DFT results

Within LAK on r²SCAN geometries, a Ga atom (bonded to 4 O; 2.54 Å from the defect) at interstitial H (charge -1; as a hydroxyl; nearest metals Ga at 2.5 Å, In at 2.8 Å, Zn at 3.1 Å, Ga at 3.2 Å and Zn at 5.4 Å) in low-density a-InGaZnO₄ model with ρ = 5.24 g·cm⁻³ (remark: such values missed their lab check; a learned potential made the glass; it may ionize in a larger cell; metals trap two of the electrons, and in HSE06 such forms are almost never as stable as charge +1; includes a lasting rearrangement of the glass) is found to have a nuclear quadrupole coupling constant C_Q of ⁷¹Ga of 17.4 MHz.